Simulation summary

compound  case  method  remark  result
solid Mo(C6H9N2O)2O2 (C6H9N2O has SMILES CC(C)([O-])n1cccn1)  molecular crystal, space group Cc, 2 formula units per primitive cell  r²SCAN+rVV10//rev-vdW-DF2  the same calculation in rev-vdW-DF2 missed its lab check on differences between like compounds  electronic sublimation energy (no vibrational corrections) 162.9 kJ/mol; ΔH<sub>sub</sub>(298 K) estimated as ΔE<sub>static</sub> − 2RT 157.9 kJ/mol
sublimation 1/2 Al2(C5H9O2)2(Et)4(s) → AlC9H19O2(g) (C5H9O2 has SMILES [O-]CC1CCCO1)  molecular crystal, SG P21/c, 4 f.u./primitive cell  rev-vdW-DF2  this method missed its lab check on differences between like compounds; this functional's sublimation energies depend on the pseudopotentials  electronic sublimation energy (no vibrational corrections) 153.3 kJ/mol; ΔH<sub>sub</sub>(298 K) estimated as ΔE<sub>static</sub> − 2RT 148.4 kJ/mol
sublimation In2(NMe2)4(Me)2(s) → In2(NMe2)4(Me)2(g)  hypothetical molecular solid isotypic with the gallium analogue, ordered approximant of a disordered crystal, P21/c, Z(primitive) = 4  r²SCAN+rVV10//rev-vdW-DF2  the same calculation in rev-vdW-DF2 missed its lab check on differences between like compounds; the real compound may be bridged, and far less volatile  electronic sublimation energy (no vibrational corrections) 122.4 kJ/mol; ΔH<sub>sub</sub>(298 K) estimated as ΔE<sub>static</sub> − 2RT 117.4 kJ/mol
crystalline Ru(GeCl<sub>3</sub>)<sub>2</sub>(CO)<sub>4</sub>  crystallizing as discrete molecules in P21, with Z = 4 for the primitive cell  PBE0-D4//rev-vdW-DF2  the same calculation in rev-vdW-DF2 missed its lab check on differences between like compounds  electronic sublimation energy (no vibrational corrections) 113.1 kJ/mol; ΔH<sub>sub</sub>(298 K) estimated as ΔE<sub>static</sub> − 2RT 108.2 kJ/mol; static sublimation energy (D4 dispersion term only) 111.9 kJ/mol
vaporization of solid ZnCl<sub>2</sub> to ZnCl<sub>2</sub>(g)  framework structure, space group P21/c, 12 formula units per primitive cell  rev-vdW-DF2  this method missed its lab check on differences between like compounds; this functional's sublimation energies depend on the pseudopotentials  electronic sublimation energy (no vibrational corrections) 130.3 kJ/mol; enthalpy of sublimation at 298 K 126.9 kJ/mol
solid Fe(C8H7F3NOS)2(OtBu) (C8H7F3NOS has SMILES Cc1nc(C=C([O-])C(F)(F)F)sc1C)  molecular crystal, SG P-1, 2 f.u./primitive cell  r²SCAN+rVV10//rev-vdW-DF2  the same calculation in rev-vdW-DF2 missed its lab check on differences between like compounds  electronic sublimation energy (no vibrational corrections) 196.7 kJ/mol; ΔH<sub>sub</sub>(298 K) estimated as ΔE<sub>static</sub> − 2RT 191.8 kJ/mol
sublimation 1/2 Ga2(C7H17N2)2Cl2H2(s) → GaC7ClH18N2(g) (C7H17N2 has SMILES CN(C)CC(C)(C)C[NH-])  molecular crystal, SG P21/c, 2 f.u./primitive cell  r²SCAN-D4//rev-vdW-DF2  the same calculation in rev-vdW-DF2 missed its lab check on differences between like compounds  electronic sublimation energy (no vibrational corrections) 124.7 kJ/mol; ΔH<sub>sub</sub>(298 K) estimated as ΔE<sub>static</sub> − 2RT 119.7 kJ/mol
solid Ga(tBu-dad)I2  crystallizing as discrete molecules in P21, with Z = 2 for the primitive cell  r²SCAN+rVV10//rev-vdW-DF2  the same calculation in rev-vdW-DF2 missed its lab check on differences between like compounds  electronic sublimation energy (no vibrational corrections) 106.6 kJ/mol; ΔH<sub>sub</sub>(298 K) estimated as ΔE<sub>static</sub> − 2RT 101.7 kJ/mol
sublimation 1/2 Zr2(C8H14NO2)2(OiPr)6(s) → ZrC17H35NO5(g) (C8H14NO2 has SMILES COCCN=C(C)C=C(C)[O-])  crystal of discrete molecules packed in P-1, 1 f.u. in the primitive cell  rev-vdW-DF2  this method missed its lab check on differences between like compounds; this functional's sublimation energies depend on the pseudopotentials  electronic sublimation energy (no vibrational corrections) 172.0 kJ/mol; ΔH<sub>sub</sub>(298 K) estimated as ΔE<sub>static</sub> − 2RT 167.1 kJ/mol
solid C14H36GeN8 (SMILES CN(C)C(=[N][Ge]([N]=C(N(C)C)N(C)C)([N](C)C)[N](C)C)N(C)C)  molecular crystal, space group P21/c, 4 formula units per primitive cell  rev-vdW-DF2  this method missed its lab check on differences between like compounds; this functional's sublimation energies depend on the pseudopotentials  electronic sublimation energy (no vibrational corrections) 137.2 kJ/mol; ΔH<sub>sub</sub>(298 K) estimated as ΔE<sub>static</sub> − 2RT 132.2 kJ/mol; crystal dissociation energy into unrelaxed monomers 149.0 kJ/mol; conformational energy change from the in-crystal to the relaxed gas-phase geometry -11.8 kJ/mol
solid Ir(C8H8)(C5H5) (C8H8 has SMILES C1=CC=CC=CC=C1)  molecular crystal, SG P21/c, 4 f.u./primitive cell, hypothetical packing modeled on the Co analog  r²SCAN+rVV10//rev-vdW-DF2  the same calculation in rev-vdW-DF2 missed its lab check on differences between like compounds  electronic sublimation energy (no vibrational corrections) 106.4 kJ/mol; ΔH<sub>sub</sub>(298 K) estimated as ΔE<sub>static</sub> − 2RT 101.4 kJ/mol
solid Ga(NMe3)H3  molecular crystal, space group R3  r²SCAN-D4//rev-vdW-DF2  the same calculation in rev-vdW-DF2 missed its lab check on differences between like compounds  electronic sublimation energy (no vibrational corrections) 64.5 kJ/mol; enthalpy of sublimation at 298 K 59.5 kJ/mol; static sublimation energy (D4 dispersion term only) 30.5 kJ/mol
sublimation 1/3 Cu3(C5H7N2)3(s) → CuC5H7N2(g) (C5H7N2 has SMILES Cc1cc(C)[n-]n1)  molecular crystal, SG P-1, 2 f.u./primitive cell  r²SCAN-D4//rev-vdW-DF2  the same calculation in rev-vdW-DF2 missed its lab check on differences between like compounds  electronic sublimation energy (no vibrational corrections) 360.7 kJ/mol; ΔH<sub>sub</sub>(298 K) estimated as ΔE<sub>static</sub> − 2RT 355.8 kJ/mol
solid Zr(C12H17)(C7H7) (C12H17 has SMILES C=C[CH-]C1=CCC2CC1C2(C)C, C7H7 has SMILES C1=CC=C[CH-]C=C1)  molecular crystal, space group P212121, 4 formula units per primitive cell, an ordered model of a disordered crystal  PBE0-D4//rev-vdW-DF2  the same calculation in rev-vdW-DF2 missed its lab check on differences between like compounds  electronic sublimation energy (no vibrational corrections) 103.0 kJ/mol; ΔH<sub>sub</sub>(298 K) estimated as ΔE<sub>static</sub> − 2RT 98.1 kJ/mol; static sublimation energy (D4 dispersion term only) 114.1 kJ/mol
vaporization of solid Ta<sub>2</sub>I<sub>10</sub> to Ta<sub>2</sub>I<sub>10</sub>(g)  hypothetical P-1 molecular crystal with the packing of its Nb counterpart, primitive cell with Z = 1  r²SCAN+rVV10//rev-vdW-DF2  the same calculation in rev-vdW-DF2 missed its lab check on differences between like compounds  electronic sublimation energy (no vibrational corrections) 189.2 kJ/mol; enthalpy of sublimation at 298 K 184.2 kJ/mol
solid Zr(hmds)2Cl2  molecular crystal, space group P212121, 4 formula units per primitive cell, hypothetical packing copied from the Ti analogue  rev-vdW-DF2  this method missed its lab check on differences between like compounds; the real compound may be bridged, and far less volatile; this functional's sublimation energies depend on the pseudopotentials  electronic sublimation energy (no vibrational corrections) 119.9 kJ/mol; ΔH<sub>sub</sub>(298 K) estimated as ΔE<sub>static</sub> − 2RT 114.9 kJ/mol; crystal dissociation energy into unrelaxed monomers 125.9 kJ/mol; conformational energy change from the in-crystal to the relaxed gas-phase geometry -6.0 kJ/mol